Computed values

ZB GaAs, palladium-on-gallium substitution, charge 0, spin 3/2, about Td symmetry, nucleus: As with 4 Ga at 2.45 to 2.46 Å, 6.18 Å from the atom with the most spin, mean of 12 alike
functional: DD-PBE0 on HSE06 geometries
remark: the ground state is unsure; the isotropic part lacks core polarization
Fermi contact hyperfine constant of ⁷⁵As: 12.3 MHz
⁷⁵As anisotropic hyperfine constant b (A∥ = a + 2b): 4.09 MHz